DFT results

Calculations on a near-interface O vacancy plus F at the 4H-SiC(112̄0)/SiO₂ interface (a-SiO₂ side of interface 1, d = 0.6 Å) with HISS (remark: one site in one model; a metastable level in HSE06; the same calculation in HSE06 missed its lab check) yield an ε(+1/0) − E_VBM, 4H-SiC of 3.33 eV and an ε(0/-1) − E_VBM, 4H-SiC of 2.21 eV.